reaction Al(Me-amd)(CH3)2* → Al(CH3)2* + Me-amd* on Ru(0001), Me-amd: N,N'-dimethylacetamidinate; rev-vdW-DF2 (remark: this method missed its lab check); ETS relative to the gas-phase reactant: -2.29 eV
reaction Mo(PhEt)2* → Mo(PhEt)* + PhEt* on Mo(110), PhEt: ethylbenzene; RPBE//rev-vdW-DF2 (remark: the path may rise further; only an estimate, as no saddle converged); ETS relative to the gas-phase reactant: 1.34 eV
breakdown of Zn(C₂H₅)₂* into Zn(C₂H₅)* and C₂H₅* on an Rh(111) surface carrying a preadsorbed Cl layer of 6.0 atoms per nm², A = 1.01 nm²; RPBE//rev-vdW-DF2 (remark: any barrier to entering the layer is left out); ETS relative to the gas-phase reactant: 0.66 eV